First-principles data

NaLaO₂ (sodium lanthanum oxide) (#227) by r2SCAN => net moment 0.00 μB/atom
KCd₂As₂ (#139) by PBEsol => net moment 0.00 μB/atom
AgCd (#62) by r2SCAN => net moment 0.00 μB/atom
Ag3F2 (Immm) by r2SCAN => net moment 0.00 μB/atom
BaRh₂Al₉ (#191) by r2SCAN => net moment 0.00 μB/atom
NaCaBiSe3 (Cm) by r2SCAN+rVV10 => net moment 0.00 μB/atom
CsFe2P2 (I4/mmm) by r2SCAN+rVV10 => net moment 0.00 μB/atom
Pt₃Bi₂ (#187) by r2SCAN+rVV10 => net moment 0.00 μB/atom
Cs₂CaGeI₆ (#38) by r2SCAN+rVV10 => net moment 0.00 μB/atom
Au2TlSb (P-6m2) by r2SCAN => net moment 0.00 μB/atom
Rb₂PdI₂Br₄ (#139) by r2SCAN+rVV10 => net moment 0.00 μB/atom
TiNb₂MoHg (#107) by r2SCAN+rVV10 => net moment 0.00 μB/atom
Li₃Pd₂Au (#164) by r2SCAN => net moment 0.00 μB/atom
Ra2ZnSi (P63/mmc) by PBEsol => net moment 0.00 μB/atom
Hg₃ZrTe₂Br₆ (#166) by r2SCAN+rVV10 => net moment 0.00 μB/atom
B2 iron monosilicide by PBEsol => net moment 0.00 μB/atom; vs experiment: FeSi (phase not stated): saturation moment per atom = 0.1 μB (5 K, disordered alloy, per Fe atom, magnetisation measurements)
BaInSn₄ (#191) by PBEsol => net moment 0.00 μB/atom
CuNbO₃F (#2) by r2SCAN => net moment 0.00 μB/atom
LuAgSe₂ (#164) by r2SCAN+rVV10 => net moment 0.00 μB/atom
SrAg₂ (#74) by r2SCAN => net moment 0.00 μB/atom
Li₂PtSn (#216) by PBEsol => net moment 0.00 μB/atom
NaScZr₂N₄ (#166) by r2SCAN => net moment 0.00 μB/atom
ThOs₃Al₂ (#191) by r2SCAN (remark: the magnetic order is undecided) => net moment 0.00 μB/atom
Rh₄Sn₇ (#107) by r2SCAN => net moment 0.00 μB/atom
Ag2HgGeF8 (P2/m) by r2SCAN+D4 => net moment 0.00 μB/atom
Mg2Pt2B (P4/mbm) by PBEsol => net moment 0.00 μB/atom
ZnSiAsP (#24) by r2SCAN+rVV10 => net moment 0.00 μB/atom
Sc₂Cu₂In (#127) by r2SCAN => net moment 0.00 μB/atom
NbAg₄S₂ (#150) by r2SCAN+rVV10 => net moment 0.00 μB/atom
Cs₂TlBiBr₆ (#225) by r2SCAN+rVV10 => net moment 0.00 μB/atom
hexagonal strontium nickelate (#194) by r2SCAN => net moment 0.00 μB/atom
LiRh₂Al (#225) by r2SCAN => net moment 0.00 μB/atom